{"formula": "Ti4Ru5Si", "sg": "P4/mmm", "xc": "DFT-PBEsol", "C33 [GPa]": 463.7, "C44 [GPa]": 95.00, "Poisson's ratio (Hill)": 0.291, "polycrystalline longitudinal elastic wave velocity v_l [km s⁻¹]": 6.786, "transverse elastic wave velocity in the polycrystal [km s⁻¹]": 3.687, "Debye temperature Θ_D from the average sound velocity [K]": 511.1}
{"formula": "HfTa4C5", "sg": "I4/mmm", "xc": "DFT-PBEsol", "C33 [GPa]": 739.5, "C44 [GPa]": 184.5, "Poisson's ratio (Hill)": 0.219, "polycrystalline longitudinal elastic wave velocity v_l [km s⁻¹]": 6.627, "transverse elastic wave velocity in the polycrystal [km s⁻¹]": 3.975, "Debye temperature Θ_D from the average sound velocity [K]": 585.5}